Computed values

HgMg2STe2 (space group P3m1) by r2SCAN0 -> theoretical bandgap 2.37 eV
CoHfSi4 (space group Amm2) by PBEsol -> atomic volume 13.7 Å3/atom